Calculated properties

hcp cobalt metal, Hf_{Co}, 1/36 substitution by r2SCAN+rVV10 (remark: doubtful) → total spin moment per cell 59.6 μB
CoPt₂Cu₂(112̄0) in R3m, no. 160, 5.3 Å thick film by HSE06 → vacuum work function 4.7 eV
TiNbCN in P6̄m2, no. 187, N_{C}⁰ (next to 4 Nb and 1 Ti), pure-element reservoirs, 36-atom supercell by PBEsol → defect formation enthalpy ΔHf -1.6 eV
K₂ZnO₂ in Ibam, no. 72, Ag_{K}, 1/12 substitution by r2SCAN+SOC → calculated maximum bandgap in the neighbourhood of the Fermi energy 2.026 eV, calculated highest occupied to lowest unoccupied eigenvalue gap 2.026 eV
Mg5PdZn2 in Fmmm by PBEsol → DOS near EF (about ±0.4 eV) 0.317 states/eV per atom
Ta2Co6B in Fm-3m, N substituting for B, 1 in 4 by PBEsol → DOS near EF (about ±0.4 eV) 0.582 states/eV per atom, total spin moment per cell 0.000 μB, highest spin moment of any atom 0.000 μB
Zn5SeTe4 in I-4m2, (100) surface, 8.5 Å film by HISS (remark: doubtful: it includes the strain energy of another functional's geometry) → surface energy γ 0.3 J/m2
Cd₄Zn₃S₇ in Imm2, no. 44, P_{S} (site 4 of 7), 1/14 substitution by PBEsol → substitution energy E_sub 2.3 eV
ordered In₀.₂₅Al₀.₇₅P in R3m, no. 160, In_{P}⁰ (site 1 of 4), supercell of 32 atoms by vdW-DF-cx → highest spin moment of any atom 0.000 μB
KYSiS₄ in P2₁, no. 4, Ba_{Y}, 1/4 substitution by PET-OMat-S (machine-learned potential) → substitution energy E_sub 1.7 eV
α-elemental tin in Fd3̄m, no. 227, Na_{Sn}, 1/32 substitution by PBEsol → DOS near EF (about ±0.4 eV) 0.303 states/eV per atom
NaCaClBr₂ in Cmcm, no. 63, Se_{Br}, 1/12 substitution by HLE17 → total spin moment per cell 1 μB, highest spin moment of any atom 0.567 μB
Ga5AlAs2Sb4 in Pm, neutral Ga vacancy (site 1 of 5), 24-atom cell, from the pure elements by PBEsol (remark: doubtful) → defect formation enthalpy ΔHf 1.9 eV
Hf₅RuRh₄, film, in (110) orientation,, thickness ~9 Å, Ni replacing the outermost Rh atoms by r2SCAN → vacuum work function 3.9 eV
Zr₄Co(010) in Ibam, no. 72, 12.6 Å thick film by HSE06 → calculated energy gap 0.0 eV
kieserite-type H₂MnSeO₅, Cu_{Mn}, 1/4 substitution by r2SCAN (remark: not the ground state) → lattice parameter a 7.138 Å, b-axis length 8.114 Å, c-axis lattice parameter 7.788 Å, average of the 6 shortest interatomic distances from the doping site 2.124 Å, volumetric strain based on volume per atom -1.210 %
gamma′-TaCo₃, Ga_{Ta}, 1/8 substitution by r2SCAN → lattice parameter a 3.590 Å, average of the 12 shortest interatomic distances from the doping site 2.518 Å, volumetric strain based on volume per atom -0.828 %
Ag₄Cu in P4/mmm, no. 123 by PBEsol → volume 16 Å³/atom
UCu₂As₂(112̄0) in P3̄m1, no. 164, 8.0 Å thick film by rVV10 (remark: doubtful: it includes the strain energy of another functional's geometry) → surface energy γ 1.2 J/m2
PbRuTeO₆ in P312, no. 149 by MACE-MPA-0 (machine-learned potential) → formation enthalpy -1.2 eV atom⁻¹
Ni₅Si(001) in Pmmn, no. 59, 9.8 Å thick film by MS-PBEl → vacuum work function 4.3 eV
NaBiZr₂O₆ in R3, no. 146, Pb_{Bi}, 1/4 substitution by r2SCAN → substitution energy E_sub 1.1 eV
Ge₄HfSnO₈ in P2/m, no. 10 by HSE06 → calculated maximum bandgap in the neighbourhood of the Fermi energy 2.536 eV, calculated highest occupied to lowest unoccupied eigenvalue gap 2.536 eV
In5Al3As2Sb6 in Pm, Te substituting for As (next to 3 Al and 1 In), 1 in 4 by HSE06 (remark: doubtful) → substitution energy E_sub 0.7 eV
Hf₃TaS₂Se₆ in P2/m, no. 10 by rev-vdW-DF2 → DOS near EF (about ±0.4 eV) 0.298 states/eV per atom
La2ScGe2, (100) film, about 8 Å thick (on the ordered crystal's own axes), with Y for the outermost La by PBEsol → vacuum work function 3.1 eV
CoCuSn₂(112̄0) in P6̄m2, no. 187, 4.0 Å thick film by PBEsol → DOS near EF (about ±0.2 eV) 0.632 states/eV per atom
beta-tellurium(I) iodide in C2/m, no. 12, I_{Te}⁰ (3-fold site), I-rich limit, 24-atom supercell by PBEsol+D3 (remark: doubtful: it includes the strain energy of another functional's geometry) → defect formation enthalpy ΔHf 0.0 eV
CuAs7PS7Br in P21/c, Se substituting for Br, 1 in 4 by r2SCAN+D4 → total spin moment per cell 1 μB, highest spin moment of any atom 0.154 μB
SnGe₄CSi₂ in P1, no. 1 by PBEsol → longitudinal wave velocity of the polycrystalline aggregate 5.687 km s⁻¹, vt (polycrystal) 3.330 km s⁻¹, elastic Debye temperature θD 405.9 K
Mo₂VSe₅Te in Cm, no. 8, two-dimensional crystal, 1-layer-thick film by r2SCAN → magnetic moment per atom 0.1 μB per atom
ordered W₀.₇₅Mo₀.₂₅Si₂ in Cmmm, no. 65 by r2SCAN → DOS near EF (about ±0.4 eV) 0.101 states/eV per atom